First-principles data

OH-terminated α-cristobalite SiO2(101) with 4.9 single Si-OH groups per nm², band of the bend of CH bonded to two C and Ru (the 8th highest in wavenumber of 8 such; 2 modes per cell) at the reacting site after the step Ru(chd)(CO)3 → Ru(chd)(CO)2* + CO (chd = 1,3-cyclohexadiene), in-plane cell area of 1.6 nm² by rev-vdW-DF2 (remark: not checked against measurements; the product may have lower forms) → infrared intensity (per cell, field normal to the surface) 11 km/mol